## ordered AgNa₀.₅Li₀.₅ZnSe₂ (C222)
PET-OMat-S (machine-learned potential) results
atomic volume: 30.7 Å³ per atom

## PdAuAgCu (I4̄m2)
HSE06 results
formation energy from the elements: -0.13 eV atom⁻¹

## CdPbPAs (I212121)
PBEsol results
computed electronic band gap: 0.00 eV

## CsRb2MgBr5 (Immm), -0.75% biaxial strain in the (100) plane
HSE06 results
computed minimum direct band gap: 5.007 eV

## Cs₂H₂FCl₃ (Fmm2), -2.4% uniaxial strain along [100]
r²SCAN results
remark: without LO-TO splitting
highest optical phonon frequency at Γ: 2828 cm^-1

## ordered Mg₀.₂Hg₀.₆Zn₀.₂Te (R3m)
r²SCAN results
mass per unit volume: 6.540 g/cm³
nearest-neighbor distance averaged over all atoms: 2.774 Å
a-axis lattice constant: 4.573 Å
lattice parameter c: 55.93 Å
average distance from the Mg site to its 4 nearest neighbors: 2.794 Å

## hexagonal-diamond Ge (P63/mmc), -1.5% uniaxial strain along [1-100]
Tersoff (force field) results
total energy per atom referenced to zero strain: 2.300 meV per atom
longitudinal stress in uniaxial tension (+) or compression (−): -2.168 GPa

## Nb3Al5 (Cmmm)
GAM results
incompressibility: 152 GPa

## ordered Sn₀.₅Ge₀.₅ (P3m1), +1.5% biaxial strain in the (11-20) plane, other dimensions held
GFN1-xTB (tight binding) results
total energy per atom referenced to zero strain: 5.792 meV per atom
mean in-plane stress (negative in compression): 2.130 GPa

## Lu3InC6N12 (R3)
PET-MAD-S 1.6 (machine-learned potential) results
formation energy from the elements: -0.74 eV atom⁻¹

## Cs2PbF2Cl2 (I4/mmm)
PBEsol results
c13: 8.73 GPa
c33: 35.14 GPa
c44: 5.17 GPa
Poisson's ratio (Hill): 0.303
polycrystalline longitudinal sound velocity: 2.851 km s⁻¹
polycrystalline transverse sound velocity: 1.514 km s⁻¹

## ordered In₂Si₀.₅Ge₀.₅STe₂ (Amm2), at 0.5 GPa
HSE06 results
N(E) within ~0.4 eV of EF: 0.340 states/eV per atom

## ordered CdSe₀.₅S₀.₂₅Te₀.₂₅ (Cmmm)
SevenNet-l3i5 (machine-learned potential) results
Hill shear modulus: 23.55 GPa
VRH-averaged elastic modulus E: 62.39 GPa
Poisson's ratio (Hill): 0.325
polycrystalline longitudinal sound velocity: 3.710 km s⁻¹
polycrystalline transverse sound velocity: 1.890 km s⁻¹
Debye temperature derived from elastic moduli: 218.1 K

## YScCS (P6̄m2)
HSE06 results
remark: doubtful
computed electronic band gap: 0.57 eV

## ordered In₀.₅Ga₀.₂₅Al₀.₂₅P₀.₅As₀.₅ (Cm)
HSE06 results
atomic volume: 24.3 Å³ per atom

## Ba₂Cu₂Cd₂S₅ (C2/m), -2% uniaxial strain along [001]
PBEsol results
total energy per atom referenced to zero strain: 1.921 meV per atom
longitudinal stress in uniaxial tension (+) or compression (−): -1.447 GPa